Calculated properties

bridgmanite (MgSiO3) (Pnma) was studied in DFT (r2SCAN), where its compression modulus equals 257 GPa. Experimentally, it has a bulk modulus of 246.4 GPa (perovskite (orthorhombic), 298 K, adiabatic). Within hybrid DFT (HSE06), PbGeTeO6 (P312) is found to have a calculated band gap Eg of 3.46 eV. Within r2SCAN+U, ordered Cs0.5Li0.5Ni6TaO9 (C2/m, monoclinic) is found to have a compression modulus of 95 GPa. intermetallic Rh2HfIn (I4/mmm, tetragonal) was studied in DFT (r2SCAN), where its V/N equals 16.6 Å³ per atom. Within HSEsol, NiV2O6 (Pbcn) (remark: the magnetic order is undecided) is found to have a maximum local magnetic moment of 1.70 μB, a magnetization of 0.21 T and an E(lowest non-FM order) − E(FM) of 0.0 meV per magnetic atom. The (0001) surface of CaTiTeO6 (P312) was studied in DFT (r2SCAN), where its γ_surf equals 0.90 J m-2. LiBa7Ir8F48 (lithium barium iridium fluoride) (P1, triclinic) was studied in hybrid DFT (HSE06), where its calculated band gap Eg equals 0.00 eV. Al6In6SbAs11 (P222_1, orthorhombic) was studied in r2SCAN+rVV10, where its magnetization M equals 0.00 μB/atom. Within r2SCAN+U, Ba2CeTcO6 (Fm-3m) is found to have a V/N of 15.2 Å³ per atom. Within DFT (r2SCAN), Sb12SiO20 (I23, cubic) is found to have a magnetization M of 0.00 μB/atom. Within r2SCAN+rVV10, BaIrO5 (barium iridium oxide) (P-1, triclinic) is found to have an enthalpy of formation of -1.35 eV per atom. Within DFT (r2SCAN), Co4LaKGe2As2 (P4/mmm, tetragonal) is found to have a compression modulus of 52 GPa. Within r2SCAN+U+rVV10, Cu13O12(O2) (P-1) is found to have a V/N of 10.0 Å³ per atom. Li4OCl2 (I4/mmm, tetragonal) was studied in hybrid DFT (HSE06), where its calculated band gap Eg equals 6.69 eV. A neutral S monovacancy in ZnCdCa3As2S2 (P2_1/m, monoclinic) (S-rich chemical potentials) was studied in r2SCAN+rVV10, where its ΔEf equals 5.40 eV. Within DFT (r2SCAN), Na3InV2O8 (Pnnm) is found to have a V/N of 13.1 Å³ per atom.